DFT results

compound & space group & system & theory & remark & result & observed \\
\hline
MgLaZn & P$\bar{6}$2m & - & r²SCAN & - & density of states N(E) averaged over approximately E$_{F}$ ± 0.2 eV 0.830 states/eV per atom; isotropic shear modulus μ (Hill approximation) 21.73 GPa; Hill-averaged Young's modulus 56.17 GPa; elastic modulus C$_{11}$ 63.06 GPa; elastic modulus C$_{12}$ 32.85 GPa; elastic modulus C$_{13}$ 34.48 GPa & - \\
Nb$_{2}$SiC & P6$_{3}$/mmc & constrained to the Nb$_{2}$GaC lattice & r²SCAN & - & density of states N(E) averaged over approximately E$_{F}$ ± 0.2 eV 0.520 states/eV per atom & - \\
BaMgZn$_{2}$Ga$_{2}$ & P$\bar{3}$m1 & - & PBEsol & - & density of states N(E) averaged over approximately E$_{F}$ ± 0.2 eV 0.432 states/eV per atom; isotropic shear modulus μ (Hill approximation) 33.16 GPa; Hill-averaged Young's modulus 82.10 GPa; elastic modulus C$_{11}$ 111.3 GPa; elastic modulus C$_{12}$ 32.98 GPa; elastic modulus C$_{13}$ 25.97 GPa & - \\
TaNb$_{6}$Pd & Pm$\bar{3}$ & - & PBEsol & - & density of states N(E) averaged over approximately E$_{F}$ ± 0.2 eV 1.372 states/eV per atom; isotropic shear modulus μ (Hill approximation) 60.28 GPa; Hill-averaged Young's modulus 163.8 GPa; elastic modulus C$_{11}$ 293.3 GPa; elastic modulus C$_{12}$ 143.3 GPa; elastic modulus C$_{44}$ 52.07 GPa & - \\
ThSi2-type YSi2 & I41/amd & - & PBEsol & - & density of states N(E) averaged over approximately E$_{F}$ ± 0.2 eV 0.409 states/eV per atom & - \\
Hf$_{2}$PdAg & P4/mmm & - & LDA (VWN) & doubtful & density of states N(E) averaged over approximately E$_{F}$ ± 0.2 eV 1.022 states/eV per atom; avg. Fermi velocity v$_{F}$ 3.388 10⁵ m/s & - \\
Sr$_{2}$PtCuAs$_{2}$ & P$\bar{6}$m2 & - & WC & - & density of states N(E) averaged over approximately E$_{F}$ ± 0.2 eV 0.354 states/eV per atom & - \\
PbSi$_{3}$Ge$_{4}$ & P3m1 & - & rMS-RPBEl & - & density of states N(E) averaged over approximately E$_{F}$ ± 0.2 eV 0.134 states/eV per atom & - \\
V$_{2}$AlZn$_{5}$ & C222 & - & HSE06 & - & density of states N(E) averaged over approximately E$_{F}$ ± 0.2 eV 0.275 states/eV per atom; spin polarization near the Fermi level -93.15 %; maximum site-projected spin moment 2.402 μB & - \\
Na$_{3}$O$_{4}$F & I4/mmm & - & HSE06 & - & density of states N(E) averaged over approximately E$_{F}$ ± 0.2 eV 0.534 states/eV per atom & - \\
B33 HfNi & - & - & r²SCAN-L & - & density of states N(E) averaged over approximately E$_{F}$ ± 0.2 eV 0.630 states/eV per atom; avg. Fermi velocity v$_{F}$ 3.332 10⁵ m/s & - \\
HfNbPd$_{4}$ & Pmmm & - & r²SCAN & - & density of states N(E) averaged over approximately E$_{F}$ ± 0.2 eV 0.386 states/eV per atom; Drude plasma energy ħω_p averaged over directions 4.122 eV; (ρλ)_avg over directions 17.26 10⁻¹⁶ Ω m² & - \\
CuIr$_{3}$ & Cmmm & ε_[100] = -2.4%, uniaxial & TASK & - & density of states N(E) averaged over approximately E$_{F}$ ± 0.2 eV 1.273 states/eV per atom; avg. Fermi velocity v$_{F}$ 3.899 10⁵ m/s & - \\
RbO2F2 & C2/m & - & PBEsol+D3(BJ) & - & density of states N(E) averaged over approximately E$_{F}$ ± 0.2 eV 0.855 states/eV per atom & - \\
Hf$_{2}$Zr$_{3}$Ga & P4/mmm & - & r²SCAN & - & density of states N(E) averaged over approximately E$_{F}$ ± 0.2 eV 1.166 states/eV per atom; Drude plasma energy ħω_p averaged over directions 4.295 eV; ħω_p,ab 4.656 eV; ħω_p,c 3.463 eV; (ρλ)_avg over directions 10.34 10⁻¹⁶ Ω m²; product of resistivity and electron mean free path in the ab plane 8.523 10⁻¹⁶ Ω m² & - \\
Pt2CdAl & P4/mmm & - & HSE06 & - & density of states N(E) averaged over approximately E$_{F}$ ± 0.2 eV 0.234 states/eV per atom & - \\
BaSrPt2As2 & P-3m1 & - & r²SCAN+SOC & - & density of states N(E) averaged over approximately E$_{F}$ ± 0.2 eV 0.675 states/eV per atom & - \\
Ag & Fm-3m & - & r²SCAN+D4 & - & density of states N(E) averaged over approximately E$_{F}$ ± 0.2 eV 0.255 states/eV per atom; avg. Fermi velocity v$_{F}$ 14.79 10⁵ m/s; Drude plasma energy ħω_p averaged over directions 9.366 eV; (ρλ)_avg over directions 8.453 10⁻¹⁶ Ω m² & plasma energy 9.2 eV (optical constants) \\
IrMnTe$_{4}$ & P2/m & - & HSE06 & - & density of states N(E) averaged over approximately E$_{F}$ ± 0.2 eV 0.360 states/eV per atom; spin polarization near the Fermi level 5.22 %; maximum site-projected spin moment 4.039 μB & - \\
BiTe & Fm$\bar{3}$m & - & WC & - & density of states N(E) averaged over approximately E$_{F}$ ± 0.2 eV 0.821 states/eV per atom; avg. Fermi velocity v$_{F}$ 11.54 10⁵ m/s & - \\
ZrTiZn4 & F-43m & - & BEEF-vdW & - & density of states N(E) averaged over approximately E$_{F}$ ± 0.2 eV 0.574 states/eV per atom; spin polarization near the Fermi level -4.59 %; maximum site-projected spin moment 1.156 μB & - \\
MoGeSi & Fdd2 & - & vdW-DF-C09 & - & density of states N(E) averaged over approximately E$_{F}$ ± 0.2 eV 0.280 states/eV per atom & - \\
MnFeInGa & Pmmm & -2% isotropic strain within the (010) plane & HSE06 & - & density of states N(E) averaged over approximately E$_{F}$ ± 0.2 eV 0.268 states/eV per atom; spin polarization near the Fermi level 5.93 %; maximum site-projected spin moment 4.164 μB; strain energy 8.638 meV per atom; average in-plane normal stress (+ tensile, − compressive) -4.514 GPa & - \\
Y$_{2}$ZrZn & P4mm & constrained to the Sc$_{2}$ZrZn lattice & HSE06 & - & density of states N(E) averaged over approximately E$_{F}$ ± 0.2 eV 0.953 states/eV per atom; avg. Fermi velocity v$_{F}$ 2.982 10⁵ m/s & - \\
SnTe & Pnma & -3% isotropic strain within the (100) plane & r²SCAN+rVV10 & - & density of states N(E) averaged over approximately E$_{F}$ ± 0.2 eV 0.061 states/eV per atom; strain energy 13.96 meV per atom; average in-plane normal stress (+ tensile, − compressive) -2.357 GPa & - \\
TiTaNbIr & F-43m & - & PBEsol & - & density of states N(E) averaged over approximately E$_{F}$ ± 0.2 eV 0.737 states/eV per atom; avg. Fermi velocity v$_{F}$ 3.722 10⁵ m/s & - \\
TiAu$_{4}$ & I4/m & ε_[100] = -1.5%, uniaxial & LDA & - & density of states N(E) averaged over approximately E$_{F}$ ± 0.2 eV 0.717 states/eV per atom & - \\
Sc2HfAu & P4/mmm & on the lattice of Sc2HfCu & r²SCAN+SOC & - & density of states N(E) averaged over approximately E$_{F}$ ± 0.2 eV 0.865 states/eV per atom & - \\
GeNi$_{3}$Si$_{2}$ & P4mm & constrained to the PtNi$_{3}$Si$_{2}$ lattice & MS2 & - & density of states N(E) averaged over approximately E$_{F}$ ± 0.2 eV 0.455 states/eV per atom & - \\
Zr2Ru3PtSi3 & Amm2 & - & HSE12 & - & density of states N(E) averaged over approximately E$_{F}$ ± 0.2 eV 0.348 states/eV per atom & - \\
TiW & Cmmm & - & PBEsol & - & density of states N(E) averaged over approximately E$_{F}$ ± 0.2 eV 1.355 states/eV per atom; avg. Fermi velocity v$_{F}$ 4.157 10⁵ m/s; Drude plasma energy ħω_p averaged over directions 7.034 eV; (ρλ)_avg over directions 4.998 10⁻¹⁶ Ω m² & - \\
Ti$_{2}$ZrS$_{5}$Se & P3m1 & - & r²SCAN+rVV10 & - & density of states N(E) averaged over approximately E$_{F}$ ± 0.2 eV 0.095 states/eV per atom & - \\